formula	space group	measured	functional	shear modulus of elasticity [GPa]	tensile modulus [GPa]	negative ratio of transverse to axial strain	ρ [g/cm^3]	bulk modulus [GPa]	universal anisotropy index (5G_V/GR + KV/KR − 6)
sodium barium iron fluoride (NaBaFe₂F₉)	P2₁/c	-	r²SCAN+U	21.7	57.3	0.32	4.22	52.6	0.28
cubic cesium lead trifluoride	Pm-3m	density = 6 g/cm³	DFT (r2SCAN)	18.0	47.7	0.33	5.84	45.9	2.2
C₂₈H₂₆Mn₂N₄O₁₀	P-1	-	r²SCAN+rVV10	7.2	19.5	0.35	1.74	18.3	5.5
AgCN4H4	P-1	-	r²SCAN+rVV10	10.2	27.7	0.36	3.20	31.0	1.1
CsNd2CuSe4	Cmcm	-	r²SCAN+rVV10	25.9	66.0	0.27	5.80	48.5	0.39
intermetallic Sr₂RhPtGa₄	Amm2	-	DFT (r2SCAN)	28.2	73.5	0.30	7.26	59.6	1.1
ordered SrSn₀.₅Ge₀.₅Se₂	P2/m	-	r²SCAN+rVV10	30.6	76.8	0.25	5.10	52.1	1.5
intermetallic Ni₄Cu₄Zn	I4/mmm	-	DFT (r2SCAN)	75.0	198	0.32	9.23	183	1.5
intermetallic VPt₆Zn	P4/mmm	-	DFT (r2SCAN)	97.9	259	0.32	18.1	246	0.20
intermetallic Ni₇Pt₄	P-1	-	DFT (r2SCAN)	87.5	231	0.32	14.3	213	0.70
La₆P₂OSe₃	C2/m	-	r²SCAN+rVV10	45.1	114	0.26	6.11	79.5	1.2
C₁₂H₁₈MnO₁₄S₂	P-1	-	r²SCAN+U+rVV10	9.4	24.5	0.31	1.86	15.9	5.7
intermetallic Mg₂RhPt	Fm-3m	-	DFT (r2SCAN)	68.8	176	0.28	9.61	135	0.41
intermetallic BaMg₄Au	Pmma	-	DFT (r2SCAN)	16.7	42.9	0.28	4.39	32.2	1.0
intermetallic SrZn₂Al₆	P4/mmm	-	DFT (r2SCAN)	31.4	82.1	0.31	3.81	71.1	0.58
CaLa4N4	I4/m	-	DFT (r2SCAN)	49.2	123	0.25	5.91	80.9	0.08
La₅Si₂Sb	I4/mcm	-	DFT (r2SCAN)	24.9	64.4	0.29	5.99	50.1	0.35
lanthanum rhodium palladium silicide (La₂RhPd₃Si₄)	P-4m2	-	DFT (r2SCAN)	45.5	122	0.34	7.44	131	2.1
Y2Ni3Ga4Al	P-4m2	-	DFT (r2SCAN)	42.4	113	0.33	6.61	113	0.25
potassium magnesium hydride (K₃Mg₂H₇)	I4/mmm	-	DFT (r2SCAN)	22.7	53.8	0.18	1.67	28.3	0.26
zirconium sulfide (Zr₂S₃)	C2/m	Zr2S3 (cubic): density = 4.29 g/cm³ (theoretical density)	DFT (r2SCAN)	49.7	125	0.25	4.51	84.0	0.70
Zr3RhPd2	Cmmm	-	DFT (r2SCAN)	18.5	53.5	0.44	8.92	150	1.9
intermetallic LaNiCu₂	P-1	-	DFT (r2SCAN)	27.4	74.8	0.36	7.91	90.8	0.91
Sr₃Ge₂O₇	I4/mmm	-	DFT (r2SCAN)	95.7	237	0.24	5.93	152	0.11